Simulation summary

## WScB₃ in Cmcm
r²SCAN results
E_form: -0.73 eV per atom

## SnZnCu₂Te₃Se in P1
r2SCAN+rVV10 results
total magnetic moment per atom: 0.00 μB per atom